{"compound": "α-quartz silicon dioxide", "system": "S_O-Zr_Si, charge +1, spin 1/2, about C1 symmetry, nucleus: O with 2 Si at 1.60 to 1.62 Å, 3.05 Å from the atom with the most spin, the higher in isotropic coupling's size of 2 such", "method": "r²SCAN on HSE06 geometries", "¹⁷O quadrupole coupling constant [MHz]": -5.04, "∫(ρ↑ − ρ↓) dV over the atom's Voronoi cell [electrons]": 0.028}